DFT results

SnHf2C MAX phase / the Boltzmann equation for a metal (on r²SCAN's electron-phonon coupling, with PBEsol's spin-orbit correction) / electron MFP at 300 K (r²SCAN, incl. SOC correction if any): 8.9 nm / electron-phonon resistivity ρ_e-ph at T = 300 K: 17.07 μΩ·cm / ρ(300 K) for 8 nm × 8 nm wire (r2SCAN, SOC-corrected where applicable): 25.0 μΩ·cm / Drude momentum relaxation time of electrons at 300 K in r2SCAN, with any spin-orbit coupling correction included: 11.2 fs / maximum-to-minimum directional resistivity ratio from r2SCAN with any spin-orbit coupling correction: 2.53 / minimum over directions of the phonon-limited resistivity ρ at 300 K (r2SCAN, with SOC correction if any): 13.63 μΩ·cm
Sc3PS2 (Immm) / phonons alone in r²SCAN, at 300 K / electron MFP at 300 K (r²SCAN, incl. SOC correction if any): 6.9 nm / intrinsic (phonon-limited) resistivity ρ_e-ph at T = 300 K (r²SCAN plus SOC correction, if any): 18.79 μΩ·cm
InTi2N (P63/mmc) / phonons alone in r²SCAN, at 300 K / electron MFP at 300 K (r²SCAN, incl. SOC correction if any): 6.5 nm / electron-phonon resistivity ρ_e-ph at T = 300 K: 33.76 μΩ·cm
In2Zr5C3 (R-3m) / phonons alone in r²SCAN, at 300 K / electron MFP at 300 K (r²SCAN, incl. SOC correction if any): 12.9 nm / intrinsic (phonon-limited) resistivity ρ_e-ph at T = 300 K (r²SCAN plus SOC correction, if any): 18.82 μΩ·cm
Zr3NaTe6 (P-3m1) / the Boltzmann equation for a metal (on r²SCAN's electron-phonon coupling, with PBEsol's spin-orbit correction) / electron MFP at 300 K (r²SCAN, incl. SOC correction if any): 2.6 nm / electron-phonon resistivity ρ_e-ph at T = 300 K: 169.16 μΩ·cm / ρ(300 K) for 8 nm × 8 nm wire (r2SCAN, SOC-corrected where applicable): 136.3 μΩ·cm / Drude momentum relaxation time of electrons at 300 K in r2SCAN, with any spin-orbit coupling correction included: 5.4 fs / maximum-to-minimum directional resistivity ratio from r2SCAN with any spin-orbit coupling correction: 31.49 / minimum over directions of the phonon-limited resistivity ρ at 300 K (r2SCAN, with SOC correction if any): 114.56 μΩ·cm
AlCu3Se4 (I-42m) / phonons alone in r²SCAN, at 300 K / electron MFP at 300 K (r²SCAN, incl. SOC correction if any): 5.5 nm / intrinsic (phonon-limited) resistivity ρ_e-ph at T = 300 K (r²SCAN plus SOC correction, if any): 37.78 μΩ·cm
HfLu3As4 (Cmmm) / the Boltzmann equation for a metal (on r²SCAN's electron-phonon coupling, with PBEsol's spin-orbit correction) / electron MFP at 300 K (r²SCAN, incl. SOC correction if any): 13.3 nm / intrinsic (phonon-limited) resistivity ρ_e-ph at T = 300 K (r²SCAN plus SOC correction, if any): 18.64 μΩ·cm / ρ(300 K) for 8 nm × 8 nm wire (r2SCAN, SOC-corrected where applicable): 31.3 μΩ·cm / Drude scattering time τ at 300 K: 15.3 fs / maximum-to-minimum directional resistivity ratio from r2SCAN with any spin-orbit coupling correction: 1.14 / minimum over directions of the phonon-limited resistivity ρ at 300 K (r2SCAN, with SOC correction if any): 17.23 μΩ·cm
Zr3AlC (Cmcm) / phonons alone in r²SCAN, at 300 K / electron MFP at 300 K (r²SCAN, incl. SOC correction if any): 3.8 nm / intrinsic (phonon-limited) resistivity ρ_e-ph at T = 300 K (r²SCAN plus SOC correction, if any): 38.92 μΩ·cm
InZn2Se4 (I-4) / phonons alone in r²SCAN, at 300 K / electron MFP at 300 K (r²SCAN, incl. SOC correction if any): 4.5 nm / intrinsic (phonon-limited) resistivity ρ_e-ph at T = 300 K (r²SCAN plus SOC correction, if any): 59.88 μΩ·cm
NbHf2Te2 (I4/mmm) / the Boltzmann equation for a metal (on r²SCAN's electron-phonon coupling, with PBEsol's spin-orbit correction) / electron MFP at 300 K (r²SCAN, incl. SOC correction if any): 5.6 nm / intrinsic (phonon-limited) resistivity ρ_e-ph at T = 300 K (r²SCAN plus SOC correction, if any): 41.62 μΩ·cm / ρ(300 K) for 8 nm × 8 nm wire (r2SCAN, SOC-corrected where applicable): 43.8 μΩ·cm / Drude momentum relaxation time of electrons at 300 K in r2SCAN, with any spin-orbit coupling correction included: 10.2 fs / ρ_max/ρ_min over crystal directions: 6.70 / electron-phonon resistivity at 300 K along the direction of highest conductivity: 29.82 μΩ·cm
Mg5SrSi2 (Immm) / phonons alone in r²SCAN, at 300 K / electron MFP at 300 K (r²SCAN, incl. SOC correction if any): 8.9 nm / intrinsic (phonon-limited) resistivity ρ_e-ph at T = 300 K (r²SCAN plus SOC correction, if any): 47.46 μΩ·cm
Sm4Ni3Rh (Pmm2) / phonons alone in r²SCAN, at 300 K / electron MFP at 300 K (r²SCAN, incl. SOC correction if any): 4.2 nm / intrinsic (phonon-limited) resistivity ρ_e-ph at T = 300 K (r²SCAN plus SOC correction, if any): 35.05 μΩ·cm
V5TiC6 (C2/m) / phonons alone in r²SCAN, at 300 K / electron MFP at 300 K (r²SCAN, incl. SOC correction if any): 2.1 nm / intrinsic (phonon-limited) resistivity ρ_e-ph at T = 300 K (r²SCAN plus SOC correction, if any): 45.08 μΩ·cm
PtAg2 (P-3m1) / the Boltzmann equation for a metal (on r²SCAN's electron-phonon coupling, with PBEsol's spin-orbit correction) / electron MFP at 300 K (r²SCAN, incl. SOC correction if any): 28.9 nm / intrinsic (phonon-limited) resistivity ρ_e-ph at T = 300 K (r²SCAN plus SOC correction, if any): 4.33 μΩ·cm / ρ(300 K) for 8 nm × 8 nm wire (r2SCAN, SOC-corrected where applicable): 12.3 μΩ·cm / Drude scattering time τ at 300 K: 25.4 fs / maximum-to-minimum directional resistivity ratio from r2SCAN with any spin-orbit coupling correction: 1.57 / minimum over directions of the phonon-limited resistivity ρ at 300 K (r2SCAN, with SOC correction if any): 3.81 μΩ·cm
Ca2PdGe3 (P6/mmm) / phonons alone in r²SCAN, at 300 K / electron MFP at 300 K (r²SCAN, incl. SOC correction if any): 11.5 nm / electron-phonon resistivity ρ_e-ph at T = 300 K: 30.43 μΩ·cm
In4BiTe3 (I4/mmm) / the Boltzmann equation for a metal (on r²SCAN's electron-phonon coupling, with PBEsol's spin-orbit correction) / electron MFP at 300 K (r²SCAN, incl. SOC correction if any): 6.5 nm / intrinsic (phonon-limited) resistivity ρ_e-ph at T = 300 K (r²SCAN plus SOC correction, if any): 24.67 μΩ·cm / ρ(300 K) for 8 nm × 8 nm wire (r2SCAN, SOC-corrected where applicable): 34.6 μΩ·cm / Drude momentum relaxation time of electrons at 300 K in r2SCAN, with any spin-orbit coupling correction included: 6.3 fs / ρ_max/ρ_min over crystal directions: 1.19 / electron-phonon resistivity at 300 K along the direction of highest conductivity: 23.35 μΩ·cm
CuSr (P63/mmc) / phonons alone in r²SCAN, at 300 K / electron MFP at 300 K (r²SCAN, incl. SOC correction if any): 18.2 nm / intrinsic (phonon-limited) resistivity ρ_e-ph at T = 300 K (r²SCAN plus SOC correction, if any): 11.90 μΩ·cm
GaMo2C MAX phase (P63/mmc) / phonons alone in r²SCAN, at 300 K / electron MFP at 300 K (r²SCAN, incl. SOC correction if any): 3.2 nm / electron-phonon resistivity ρ_e-ph at T = 300 K: 31.70 μΩ·cm
Nb3SiC (Cmcm) / phonons alone in r²SCAN, at 300 K / electron MFP at 300 K (r²SCAN, incl. SOC correction if any): 4.6 nm / intrinsic (phonon-limited) resistivity ρ_e-ph at T = 300 K (r²SCAN plus SOC correction, if any): 39.54 μΩ·cm
Sc4As3Se (Cmmm) / phonons alone in r²SCAN, at 300 K / electron MFP at 300 K (r²SCAN, incl. SOC correction if any): 14.3 nm / electron-phonon resistivity ρ_e-ph at T = 300 K: 16.50 μΩ·cm
Sc3GeS2 (Immm) / phonons alone in r²SCAN, at 300 K / electron MFP at 300 K (r²SCAN, incl. SOC correction if any): 10.4 nm / electron-phonon resistivity ρ_e-ph at T = 300 K: 18.67 μΩ·cm
Zr3TlO (Cmcm) / the Boltzmann equation for a metal (on r²SCAN's electron-phonon coupling, with PBEsol's spin-orbit correction) / electron MFP at 300 K (r²SCAN, incl. SOC correction if any): 3.1 nm / intrinsic (phonon-limited) resistivity ρ_e-ph at T = 300 K (r²SCAN plus SOC correction, if any): 73.99 μΩ·cm / ρ(300 K) for 8 nm × 8 nm wire (r2SCAN, SOC-corrected where applicable): 48.2 μΩ·cm / Drude momentum relaxation time of electrons at 300 K in r2SCAN, with any spin-orbit coupling correction included: 7.6 fs / ρ_max/ρ_min over crystal directions: 3.78 / electron-phonon resistivity at 300 K along the direction of highest conductivity: 38.59 μΩ·cm
Ti3MgN4 (Cmmm) / phonons alone in r²SCAN, at 300 K / electron MFP at 300 K (r²SCAN, incl. SOC correction if any): 3.9 nm / electron-phonon resistivity ρ_e-ph at T = 300 K: 29.32 μΩ·cm
ErPdCu4 (F-43m) / phonons alone in r²SCAN, at 300 K / electron MFP at 300 K (r²SCAN, incl. SOC correction if any): 8.6 nm / electron-phonon resistivity ρ_e-ph at T = 300 K: 16.45 μΩ·cm